gas-phase dissociation Fe(CO)4(CNMe)⁻ (in loosely held pieces) → Fe(CO)4⁻ + CNMe, CNMe: methyl isocyanide by ωB97M-V//ωB97X-D3(BJ) (remark: not checked against measurements; the double hybrid and the other functionals disagree) -> D(0 K) 0.42 eV
gas-phase dissociation PdCl2(PMe3)⁻ → PdCl(PMe3)⁻ + Cl by ωB97M-V//ωB97X-D3(BJ) (remark: not checked against measurements) -> D(0 K) 3.09 eV
gas-phase dissociation SiMe2(NCO)⁻ → SiMe2⁻ + NCO by ωB97M-V//ωB97X-D3(BJ) (remark: not checked against measurements) -> D(0 K) 5.22 eV
loss of Cl⁻ from gaseous RuCl(CO)$_4$⁻ to give Ru(CO)$_4$ by ωB97M-V//ωB97X-D3(BJ) (remark: not checked against measurements) -> D(0 K) 1.99 eV
gas-phase dissociation InMe2(OSiMe3)⁺ → InMe2⁺ + OSiMe3 by ωB97M-V//ωB97X-D3(BJ) (remark: not checked against measurements) -> D(0 K) 1.50 eV
breakup of the free negative ion SiF$_3$O⁻ into SiF$_3$⁻ and O fragments by ωB97M-V//ωB97X-D3(BJ) (remark: not checked against measurements) -> D(0 K) 6.87 eV
the gas-phase dissociation CuF(OH)⁻ → Cu(OH) + F⁻ by ωB97M-V//ωB97X-D3(BJ) (remark: not checked against measurements; the double hybrid and the other functionals disagree) -> D(0 K) 3.49 eV
cleavage of an isolated Ag(OH)⁻ ion into Ag⁻ and neutral OH by ωB97M-V//ωB97X-D3(BJ) (remark: not checked against measurements) -> D(0 K) 2.38 eV